When orthorhombic SrCuO2 (under uniaxial strain of -1% in the [010] direction) is calculated with MACE-MPA-0 (machine-learned potential), the atomic volume is 13.8 A^3/atom.

We ran HSE06 hybrid DFT on orthorhombic Ce2 Cl5 O2 (No. 65) ((010)-plane biaxial strain: -2.25%) and found that its density of states within about 0.2 eV of the Fermi energy is 0.373 states/eV per atom.

We ran r2SCAN meta-GGA on orthorhombic Ir1 Mn2 O4 (No. 65) and found that its atomic volume is 11.3 A^3/atom.

When C2H6Hg (P21/c) (at 1 GPa) is calculated with r²SCAN+D3(BJ), the calculated Eg^dir is 4.448 eV.

We ran SCAN+rVV10 on tetragonal SCOC (No. 139) (under uniaxial strain of +2% in the [110] direction) and found that its density of states within about 0.2 eV of the Fermi energy is 0.125 states/eV per atom.

We ran rMS-RPBEl on rhombohedral Cl6 Hg1 Mn1 Na2 (No. 146) and found that its effective mass of electrons is 0.56 m₀.

We ran r2SCAN meta-GGA on orthorhombic Cu1 Sn2 Te3 (No. 71) and found that its density of states within about 0.2 eV of the Fermi energy is 0.375 states/eV per atom.

When tetragonal Au4 Cu1 Sn4 (No. 121) is calculated with HSEsol, the atomic volume is 21.3 A^3/atom.

When TiSnO4 (P212121) is calculated with SevenNet-0 (machine-learned potential), the atomic volume is 12.2 A^3/atom.

We ran HSE06+D3 on rhombohedral H1 S2 V1 (No. 160) (under uniaxial strain of +1% in the [1-100] direction) and found that its mean ε_trans is -0.218 %.

When VRh8 (I4/mmm) is calculated with DFT (PBEsol), the formation enthalpy is -0.18 eV/atom.

We ran r2SCAN meta-GGA on Cu2CdSnS2Se2 (Fmm2) and found that its atomic volume is 22.8 A^3/atom.

We ran r2SCAN meta-GGA on trigonal Al1 Ga1 N2 (No. 156) and found that its atomic volume is 10.9 A^3/atom.

When tetragonal Al2 Ge2 K1 Na1 (No. 99) (at p = 8 GPa) is calculated with DFT (PBEsol), the atomic volume is 19.8 A^3/atom.

When monoclinic Cr3 Se2 Te2 (No. 12) (ferromagnetic configuration) is calculated with HSE06 hybrid DFT, the net magnetization is 1.43 Bohr magnetons per atom.

We ran PET-OMat-S (machine-learned potential) on Ir3Co4Ag (Cm) and found that its shear modulus (VRH average) is 86.42 GPa, its Young's modulus (Voigt–Reuss–Hill average) is 227.8 GPa, its ν_VRH is 0.318, its isotropic aggregate VP is 4.736 km/s, its shear sound speed (polycrystalline) is 2.447 km/s and its θD from the mean sound velocity is 344.8 K.